Computed values

ScGeIO6 (space group P312) (on the lattice of ScPbIO6) was studied in HSE06 hybrid DFT, where its average distance from each atom to its closest neighbor equals 1.990 Å and its mean bond length between the Ge site and its 6 nearest neighbours equals 2.545 Å.
ZnGa2O4 (space group Cmcm, orthorhombic) (keeping the ZnAl2O4 lattice) was studied in HSE06 hybrid DFT, where its average distance from each atom to its closest neighbor equals 1.919 Å and its mean bond length between the Ga site and its 6 nearest neighbours equals 1.943 Å.
Within HSE06 hybrid DFT, ordered In0.75Ga0.25P0.75As0.25 (space group Amm2, orthorhombic) (+3% biaxial strain parallel to (001), zero out-of-plane strain) is found to have an average distance from each atom to its closest neighbor of 2.523 Å, a minimum first-shell distance around Ga of 2.448 Å and a longest Ga bond length in the first coordination shell of 2.556 Å.
Within HSE06 hybrid DFT, chalcopyrite AgInS2 (space group I-42d) (+4.5% shear strain between [100] and [001]) is found to have an average distance from each atom to its closest neighbor of 2.497 Å, a minimum first-shell distance around Ag of 2.570 Å and a longest Ag bond length in the first coordination shell of 2.596 Å.
Li2BaSe2 (space group P-3m1, trigonal) (keeping the Li2SrSe2 lattice) was studied in r2SCAN meta-GGA, where its average distance from each atom to its closest neighbor equals 2.598 Å and its mean bond length between the Ba site and its 6 nearest neighbours equals 3.170 Å.
Pb3Sn2S3Se2 (space group R3m, rhombohedral) (pressurized to 0.5 GPa) was studied in r2SCAN meta-GGA (remark: doubtful: the cells may differ in a second way, such as a distortion that only some of them made, so their differences needn't come from the stated change), where its average distance from each atom to its closest neighbor equals 2.953 Å, its minimum first-shell distance around Se equals 3.023 Å and its longest Se bond length in the first coordination shell equals 3.033 Å.
Within r2SCAN meta-GGA, ordered GaP0.6Sb0.4 (space group I-4m2, tetragonal) (keeping the Al5P3Sb2 lattice) is found to have an average distance from each atom to its closest neighbor of 2.457 Å and a mean bond length between the Ga site and its 4 nearest neighbours of 2.493 Å.
Within r2SCAN meta-GGA, CuGaSTe (space group I212121, orthorhombic) (keeping the CuAlSTe lattice) is found to have an average distance from each atom to its closest neighbor of 2.392 Å and a mean bond length between the Ga site and its 4 nearest neighbours of 2.469 Å.
Within r2SCAN meta-GGA, RhPdO2 delafossite (-3% strain along [11-20], no Poisson relaxation) is found to have an average distance from each atom to its closest neighbor of 1.990 Å, a minimum first-shell distance around O of 1.983 Å and a longest O bond length in the first coordination shell of 2.017 Å.
Within r2SCAN meta-GGA, Ba2CoGa (space group R3m, rhombohedral) (keeping the Ba2PtGa lattice) is found to have an average distance from each atom to its closest neighbor of 2.970 Å and a mean bond length between the Co site and its 3 nearest neighbours of 2.608 Å.
RbIBr2 (space group P63/mmc, hexagonal) (keeping the KIBr2 lattice) was studied in r2SCAN meta-GGA, where its average distance from each atom to its closest neighbor equals 2.860 Å and its mean bond length between the Rb site and its 6 nearest neighbours equals 3.331 Å.
FeSi-type RuSi (space group P213, cubic) (+3% strain along [001], no Poisson relaxation) was studied in HSE06 hybrid DFT, where its average distance from each atom to its closest neighbor equals 2.376 Å, its minimum first-shell distance around Ru equals 2.376 Å and its longest Ru bond length in the first coordination shell equals 2.907 Å.
Within r2SCAN meta-GGA, TaNbCu3Al3 (space group P4mm, tetragonal) (+3% biaxial strain parallel to (001), zero out-of-plane strain) is found to have an average distance from each atom to its closest neighbor of 2.669 Å, a minimum first-shell distance around Cu of 2.574 Å and a longest Cu bond length in the first coordination shell of 2.984 Å.
Within r2SCAN meta-GGA, Mo2CoB2 (space group Immm, orthorhombic) (+1% biaxial strain parallel to (001), zero out-of-plane strain) is found to have an average distance from each atom to its closest neighbor of 2.104 Å, a minimum first-shell distance around B of 1.884 Å and a longest B bond length in the first coordination shell of 2.088 Å.
Within r2SCAN meta-GGA, Sr2HgO2Cl2 (space group C2/m, monoclinic) (+1% biaxial strain parallel to (001), zero out-of-plane strain) is found to have an average distance from each atom to its closest neighbor of 2.445 Å.
Within r2SCAN meta-GGA, Hf2Zr2N3 (space group I4/mmm, tetragonal) (keeping the Hf2Nb2N3 lattice) is found to have an average distance from each atom to its closest neighbor of 2.161 Å and a mean bond length between the Zr site and its 4 nearest neighbours of 2.215 Å.
Within r2SCAN meta-GGA, MgGa2HfO6 (space group R3, rhombohedral) (+2.4% strain along [11-20], no Poisson relaxation) is found to have an average distance from each atom to its closest neighbor of 1.958 Å, a minimum first-shell distance around Hf of 2.035 Å and a longest Hf bond length in the first coordination shell of 2.165 Å.
Within DFT (PBEsol), Mg2Co3In (space group Cmmm, orthorhombic) (keeping the Mg2Rh3In lattice) (remark: doubtful) is found to have an average distance from each atom to its closest neighbor of 2.696 Å and a mean bond length between the Co site and its 8 nearest neighbours of 2.701 Å.
Within r2SCAN meta-GGA, MgRuIrGa (space group F-43m, cubic) (keeping the MgRuIrSn lattice) is found to have an average distance from each atom to its closest neighbor of 2.723 Å and a mean bond length between the Ga site and its 8 nearest neighbours of 2.723 Å.
In4AlGaP4Sb2 (space group P1, triclinic) (keeping the In4AlGaAs4Sb2 lattice) was studied in r2SCAN meta-GGA, where its average distance from each atom to its closest neighbor equals 2.551 Å and its mean bond length between the P site and its 4 nearest neighbours equals 2.576 Å.
hexagonal Fe3Sn ([11-20]–[0001] shear strain: +1.8%) was studied in r2SCAN meta-GGA, where its average distance from each atom to its closest neighbor equals 2.544 Å and its longest Fe bond length in the first coordination shell equals 3.006 Å.
Pt2Pd2Mg (space group Immm, orthorhombic) (keeping the Pt2Pd2Zn lattice) was studied in r2SCAN meta-GGA, where its average distance from each atom to its closest neighbor equals 2.718 Å and its mean bond length between the Mg site and its 12 nearest neighbours equals 2.747 Å.
Within r2SCAN meta-GGA, Li2O (space group Fm-3m, cubic) (+2.4% biaxial strain parallel to (110), zero out-of-plane strain) is found to have an average distance from each atom to its closest neighbor of 1.996 Å, a minimum first-shell distance around Li of 1.996 Å and a longest Li bond length in the first coordination shell of 2.028 Å.
PtGe2 (space group Fm-3m, cubic) (keeping the PtSn2 lattice) was studied in r2SCAN meta-GGA, where its average distance from each atom to its closest neighbor equals 2.804 Å and its mean bond length between the Ge site and its 4 nearest neighbours equals 2.804 Å.